Calculated properties

| Formula | Symmetry | Theory | V/N [Å3/atom] |
|---|---|---|---|
| Pb2FeOsO6 | R3 | hybrid DFT (HSE06) | 12.5 |